crystal & space group & case & method & remark & result \\
\hline
cubic CdCsCl$_3$ & Pm-3m, no. 221 & - & r²SCAN & - & Voigt–Reuss–Hill shear modulus 17.38 GPa; E$_{VRH}$ 44.94 GPa; C11 64.93 GPa; C12 21.84 GPa; C44 15.04 GPa \\
trigonal Ba$_2$GeTe$_3$ & P-3m1, no. 164 & on the lattice of Ba2SnTe3 & r²SCAN & - & Voigt–Reuss–Hill shear modulus 18.18 GPa; E$_{VRH}$ 44.78 GPa; C11 49.08 GPa; C12 12.32 GPa; C13 19.96 GPa \\
tetragonal Pd$_5$ReGe & P4/mmm, no. 123 & - & PET-OMat-S (machine-learned potential) & - & Voigt–Reuss–Hill shear modulus 57.13 GPa; E$_{VRH}$ 154.4 GPa; C11 226.2 GPa; C12 158.8 GPa; C13 142.1 GPa; C33 224.8 GPa \\
cubic antiperovskite SnBa$_3$O & - & - & LDA & - & Voigt–Reuss–Hill shear modulus 29.27 GPa; E$_{VRH}$ 72.05 GPa; C11 86.47 GPa; C12 23.70 GPa; C44 27.93 GPa; ν$_{VRH}$ 0.231 \\
rhombohedral Cu$_2$Au$_3$ & R-3m, no. 166 & - & EAM (force field) & - & Voigt–Reuss–Hill shear modulus 30.68 GPa; E$_{VRH}$ 86.36 GPa; C11 208.7 GPa; C12 135.1 GPa; C13 123.6 GPa; C33 216.8 GPa \\
Ti4FeC2N3 & R3m & - & PET-OMat-S (machine-learned potential) & - & Voigt–Reuss–Hill shear modulus 172.0 GPa; E$_{VRH}$ 425.6 GPa; C11 516.6 GPa; C12 159.6 GPa; C13 155.2 GPa; C33 456.9 GPa \\
Lu4PdPtN4 & Cmmm & - & PET-OMat-S (machine-learned potential) & - & Voigt–Reuss–Hill shear modulus 91.98 GPa; E$_{VRH}$ 230.8 GPa; ν$_{VRH}$ 0.254; polycrystalline P-wave velocity 4.740 km s⁻¹; S-wave velocity of the polycrystalline material 2.720 km s⁻¹; Debye temperature from elastic constants 372.1 K \\
tetragonal OsKCsO$_4$ & I-4, no. 82 & on the lattice of CsRbOsO4 & r²SCAN & - & Voigt–Reuss–Hill shear modulus 3.86 GPa; E$_{VRH}$ 10.53 GPa; C11 24.72 GPa; C12 8.65 GPa; C13 8.35 GPa \\
monoclinic ordered Hg$_{0.5}$Zn$_{0.5}$Se$_{0.5}$Te$_{0.5}$ & C2, no. 5 & P1 order with 50% unlike pairs & MACE-MPA-0+D3(BJ) (machine-learned potential) & - & Voigt–Reuss–Hill shear modulus 15.32 GPa; E$_{VRH}$ 41.52 GPa; maximum phonon frequency at Γ (simulation cell) 198.4 1/cm; energy relative to the ordered Cc structure 13.66 meV per atom; ν$_{VRH}$ 0.355; polycrystalline P-wave velocity 3.159 km s⁻¹ \\
Ti6ScInN2 & P4/mmm & - & PET-OMAD-S (machine-learned potential) & - & Voigt–Reuss–Hill shear modulus 58.70 GPa; E$_{VRH}$ 155.1 GPa; C11 211.8 GPa; C12 115.7 GPa; C13 113.3 GPa; C33 196.2 GPa \\
tetragonal Cd$_5$ZrSc$_4$ & P4/mmm, no. 123 & - & MACE-MPA-0 (machine-learned potential) & - & Voigt–Reuss–Hill shear modulus 32.16 GPa; E$_{VRH}$ 83.93 GPa; C11 87.31 GPa; C12 62.17 GPa; C13 64.28 GPa; C33 88.85 GPa \\
monoclinic La$_2$SSe$_2$ & C2/m, no. 12 & - & PET-MAD-S 1.6 (machine-learned potential) & - & Voigt–Reuss–Hill shear modulus 21.64 GPa; E$_{VRH}$ 54.01 GPa; ν$_{VRH}$ 0.248; polycrystalline P-wave velocity 3.711 km s⁻¹; S-wave velocity of the polycrystalline material 2.148 km s⁻¹; Debye temperature from elastic constants 221.0 K \\
rhombohedral SrBaSbI & R3m, no. 160 & - & rev-vdW-DF2 & - & Voigt–Reuss–Hill shear modulus 14.13 GPa; E$_{VRH}$ 35.33 GPa; C11 45.39 GPa; C12 14.06 GPa; C13 15.75 GPa \\
rhombohedral GdBaS$_2$ & R-3m, no. 166 & - & PET-OMat-S (machine-learned potential) & - & Voigt–Reuss–Hill shear modulus 34.55 GPa; E$_{VRH}$ 86.15 GPa; C11 97.42 GPa; C12 26.70 GPa; C13 42.56 GPa; C33 92.92 GPa \\
hexagonal RhLaP & P6$_3$/mmc, no. 194 & - & PET-OMAD-S (machine-learned potential) & - & Voigt–Reuss–Hill shear modulus 24.06 GPa; E$_{VRH}$ 67.50 GPa; C11 176.3 GPa; C12 146.7 GPa; C13 79.65 GPa; C33 126.9 GPa \\
tetragonal In$_2$ZnRh$_4$Fe & P4/mmm, no. 123 & - & GGA-PBEsol & - & Voigt–Reuss–Hill shear modulus 74.01 GPa; E$_{VRH}$ 196.9 GPa; C11 307.2 GPa; C12 113.8 GPa; C13 159.1 GPa; C33 260.3 GPa \\
HfTaSi3C5 & Cm & - & SevenNet-l3i5 (machine-learned potential) & - & Voigt–Reuss–Hill shear modulus 60.17 GPa; E$_{VRH}$ 161.3 GPa; ν$_{VRH}$ 0.340; polycrystalline P-wave velocity 6.016 km s⁻¹; S-wave velocity of the polycrystalline material 2.960 km s⁻¹; Debye temperature from elastic constants 430.1 K \\
hexagonal NaKRbAs & P6$_3$mc, no. 186 & on the lattice of RbKNaSb & SOGGA & - & Voigt–Reuss–Hill shear modulus 5.12 GPa; E$_{VRH}$ 12.67 GPa; C11 16.38 GPa; C12 6.66 GPa; C13 5.25 GPa; C33 8.95 GPa \\
rhombohedral RuLiC$_2$O$_6$ & R-3, no. 148 & - & r²SCAN & - & Voigt–Reuss–Hill shear modulus 48.61 GPa; E$_{VRH}$ 123.3 GPa; C11 210.7 GPa; C12 71.13 GPa; C13 42.89 GPa; C33 112.5 GPa \\
orthorhombic CoTaSc$_2$ & Imm2, no. 44 & - & PET-OMat-S (machine-learned potential) & - & Voigt–Reuss–Hill shear modulus 48.83 GPa; E$_{VRH}$ 124.4 GPa; ν$_{VRH}$ 0.274; polycrystalline P-wave velocity 4.584 km s⁻¹; S-wave velocity of the polycrystalline material 2.559 km s⁻¹; Debye temperature from elastic constants 321.5 K \\
tetragonal RhCs$_2$Cl$_4$IBr & I4mm, no. 107 & - & MACE-MPA-0 (machine-learned potential) & doubtful: it relaxed to a cell whose proportions differ from the given one's by over 8% & Voigt–Reuss–Hill shear modulus 4.48 GPa; E$_{VRH}$ 11.54 GPa; C11 19.84 GPa; C12 5.97 GPa; C13 5.63 GPa; C33 10.81 GPa \\
tetragonal TiRb$_2$ClBr$_5$ & I4mm, no. 107 & - & GGA-PBEsol & - & Voigt–Reuss–Hill shear modulus 6.71 GPa; E$_{VRH}$ 17.20 GPa; C11 23.48 GPa; C12 5.77 GPa; C13 10.27 GPa \\
orthorhombic Al$_8$AgNi$_6$Pt & Cmmm, no. 65 & - & PET-OMat-S (machine-learned potential) & - & Voigt–Reuss–Hill shear modulus 61.86 GPa; E$_{VRH}$ 163.4 GPa; ν$_{VRH}$ 0.321; polycrystalline P-wave velocity 5.781 km s⁻¹; S-wave velocity of the polycrystalline material 2.969 km s⁻¹; Debye temperature from elastic constants 422.3 K \\
CsBrF2 & P63/mmc & on the lattice of CsIF2 & PET-MAD-S 1.6 (machine-learned potential) & - & Voigt–Reuss–Hill shear modulus 2.10 GPa; E$_{VRH}$ 5.93 GPa; C11 18.09 GPa; C12 8.62 GPa; C13 8.20 GPa; C33 18.50 GPa \\
cubic CuZn$_3$O & Pm-3m, no. 221 & - & PET-OMat-S (machine-learned potential) & - & Voigt–Reuss–Hill shear modulus 10.14 GPa; E$_{VRH}$ 29.31 GPa; C11 99.03 GPa; C12 85.33 GPa; C44 13.18 GPa; ν$_{VRH}$ 0.446 \\
Hg5MgSe5Te & Pmm2 & - & PET-OMAD-S (machine-learned potential) & - & Voigt–Reuss–Hill shear modulus 12.07 GPa; E$_{VRH}$ 33.36 GPa; ν$_{VRH}$ 0.381; polycrystalline P-wave velocity 2.937 km s⁻¹; S-wave velocity of the polycrystalline material 1.287 km s⁻¹; Debye temperature from elastic constants 140.1 K \\
trigonal MgSr$_2$S$_3$ & P-3m1, no. 164 & - & PET-OMAD-S (machine-learned potential) & - & Voigt–Reuss–Hill shear modulus 32.02 GPa; E$_{VRH}$ 81.19 GPa; C11 93.36 GPa; C12 39.47 GPa; C13 39.61 GPa; C33 101.2 GPa \\
PtNi4 & Immm & - & MACE-MPA-0 (machine-learned potential) & - & Voigt–Reuss–Hill shear modulus 89.74 GPa; E$_{VRH}$ 236.4 GPa; ν$_{VRH}$ 0.317; polycrystalline P-wave velocity 5.309 km s⁻¹; S-wave velocity of the polycrystalline material 2.747 km s⁻¹; Debye temperature from elastic constants 399.8 K \\
orthorhombic GaCo$_6$Fe$_5$ & Immm, no. 71 & - & MACE-MPA-0 (machine-learned potential) & - & Voigt–Reuss–Hill shear modulus 106.0 GPa; E$_{VRH}$ 271.2 GPa; ν$_{VRH}$ 0.279; polycrystalline P-wave velocity 6.463 km s⁻¹; S-wave velocity of the polycrystalline material 3.576 km s⁻¹; Debye temperature from elastic constants 522.0 K \\
orthorhombic SnHgAg$_2$S$_2$Se$_2$ & Amm2, no. 38 & - & PET-OMat-S (machine-learned potential) & - & Voigt–Reuss–Hill shear modulus 14.60 GPa; E$_{VRH}$ 39.53 GPa; maximum phonon frequency at Γ (simulation cell) 292.6 1/cm; energy relative to the ordered Fmm2 structure 1.462 meV per atom; ν$_{VRH}$ 0.354; polycrystalline P-wave velocity 3.343 km s⁻¹ \\
tetragonal Cd$_3$Be$_2$SSe$_4$ & I-4m2, no. 119 & - & r²SCAN & - & Voigt–Reuss–Hill shear modulus 23.37 GPa; E$_{VRH}$ 62.46 GPa; C11 98.51 GPa; C12 32.58 GPa; C13 53.84 GPa \\
tetragonal BiFe$_2$O & I4$_1$/amd, no. 141 & - & CHGNet 0.3.0 (machine-learned potential) & - & Voigt–Reuss–Hill shear modulus 23.35 GPa; E$_{VRH}$ 65.74 GPa; ν$_{VRH}$ 0.408; polycrystalline P-wave velocity 4.385 km s⁻¹; S-wave velocity of the polycrystalline material 1.729 km s⁻¹; Debye temperature from elastic constants 223.0 K \\